- Ti6C3N2 (C2/m), (110) surface, 13.0 Å film: HSE06 work function 2.81 eV
- Ni2PTe2 (#194), nanosheet, 2L: r2SCAN+D3(BJ) mean distance to the nearest neighbour 2.423 Å, height between the outermost atoms 13.94 Å, mean spacing of the layers 8.690 Å
- (1 1 0)-oriented AgZr4 surface (#87), 15.1 Å thick layer: r²SCAN work function 3.35 eV
- ordered Sn0.75Ge0.25SeS (#1): SevenNet-l3i5+D3(BJ) (machine-learned potential) shear modulus (Hill average) 8.49 GPa, Young's modulus (Hill average) 21.36 GPa, highest zone-centre vibration of the computed cell 381.9 cm⁻¹, energy of mixing from GeSeS and SnSeS in the Pc structure -1.665 meV/atom, Poisson's ratio (Hill average) 0.259
- Y3Al2 (P4/mbm): GGA-PBEsol density of states within about 0.4 eV of the Fermi level 1.233 states/eV per atom
- (10-10)-oriented FeTiP surface (#189), 10.2 Å thick layer: GGA-PBEsol work function 3.77 eV
- Co2Hf5Sb (#69), neutral Hf-on-Co antisite (Hf_{Co}), 32-atom supercell, elemental reference states: vdW-DF2 (remark: doubtful: it includes the strain energy of another functional's geometry) defect formation energy 2.88 eV
- (10-10)-oriented SnFe5 surface (#164), 10.6 Å thick layer: GGA-PBEsol work function 4.22 eV
- ZrScTe (#129), substitutional In on the Sc site (In_{Sc}), 1 out of 8: mBEEF density of states within about 0.4 eV of the Fermi level 0.755 states/eV per atom
- Ta2WMo8 (C2/m), (001) surface, 6.8 Å film: GGA-PBEsol work function 3.86 eV
- SnInNi3Se2 (#166): PBEsol+DMFT largest lasting moment of a d shell in the paramagnet 0.068 μB, largest instantaneous moment of a d shell 0.981 μB
- Ge5Si (P21/m), (001) surface, 9.7 Å film, hydrogen-capped: r²SCAN surface energy relative to the bulk and H2 molecules 0.204 J/m²
- Mg2Cd3SSe4 (Cm): TASK onset of strong absorption (10 per μm) 3.948 eV, reflectance at 589 nm 13.73 %, refractive index at 589 nm 2.178, extinction coefficient at 589 nm 0.000, refractive index at 193 nm 2.500, extinction coefficient at 193 nm 0.986
- Pt2Sn2TiSe10 (#12): HSE06+D3(BJ) calculated smallest direct gap 0.758 eV
- In2ZnRh4Fe (#123), substitutional Sn on the In site (Sn_{In}) (site 1 of 2), Sn doping level: 25%: SOGGA density of states within about 0.4 eV of the Fermi level 0.615 states/eV per atom, spin polarisation near the Fermi level -57.65 %, net spin moment of the cell 8.517 μB, largest spin moment on one atom 3.225 μB
- half-Heusler NiErSb (#216): HSE12 (remark: doubtful) calculated band gap 0.35 eV
- Na6S2O9 (I4/mmm), neutral S vacancy, 34-atom cell, from the pure elements: MS-B86bl (remark: doubtful: it includes the strain energy of another functional's geometry) defect formation energy 13.14 eV
- (0 0 1)-oriented SnAg2Pd3 surface (#10), 6.9 Å thick layer: HSE06 work function 4.52 eV
- SnCa4Te5 (#139), substitutional Sr on the Ca site (Sr_{Ca}) (site 1 of 2), Sr doping level: 5%: r²SCAN lattice constant a 4.534 Å, lattice constant c 32.08 Å, mean distance from the doped site to its 6 nearest neighbours 3.278 Å, change in volume per atom 0.879 %
- (0 0 1)-oriented CuPd3Fe surface (#63), 7.7 Å thick layer: r2SCAN+rVV10 work function 4.76 eV
- bismuth monobromide (BiBr) (#2), substitutional Ge on the Bi site (Ge_{Bi}) (site 3 of 4), 1 out of 16: rVV10 (remark: doubtful) net spin moment of the cell 0.333 μB, largest spin moment on one atom 0.075 μB
- (0 1 0)-oriented ZnHg2S3 surface (#36), 3.5 Å thick layer: GGA-PBEsol ionization energy 5.55 eV
- CdLiRbS2 (#119): r²SCAN calculated widest gap near the Fermi level 2.525 eV, calculated gap between filled and empty levels 2.525 eV
- (1 1 0)-oriented Al3Co2Ru surface (#123), 8.2 Å thick layer: r²SCAN (remark: doubtful: the cells may be in different spin or electronic states, so their differences needn't come from the stated change) density of states within about 0.2 eV of the Fermi level 0.633 states/eV per atom